Crystal	Symmetry	Theory	Result
La3Pt2Ge3	Cmcm	DFT (r2SCAN)	L* 72; CIELAB a* 2; b* 3; chroma in the CIE L*a*b* colour space 4
PtCuSi	Pnma	DFT (r2SCAN)	formation energy from the elements -0.39 eV atom⁻¹